DFT results

According to HSE06, C replacing As in cubic boron arsenide has a nearest-neighbour C–B distance, charge state -1 of 1.72 Å and an off-centre displacement of the C atom at charge -1 of 0.02 Å.